Q: What does r2SCAN ΔSCF on r2SCAN+rVV10 geometries give for a surface Hf atom (bonded to 4 F and 4 O; 2.2 Å below the adsorbate-free surface's top heavy atom) beside intact adsorbed ClF3 on fluorinated (-111) surface of monoclinic HfO2 with 18.3 F atoms per nm² (adsorption density 0.76 nm⁻²) (remark: its lab check passed, but had no case like this; the surface is metastable, as it has a lower form; partly dissociated, with a bond stretched by over 18%; a bond of the surface opens; less sure for a transition metal in a compound)?
A: The Hf 4f7/2 binding energy shift relative to the substrate peak is 0.97 eV, the initial-state component of the Hf 4f7/2 binding energy shift with respect to the substrate line is 0.60 eV and the relaxation contribution to the Hf 4f7/2 chemical shift with respect to the substrate peak is 0.37 eV.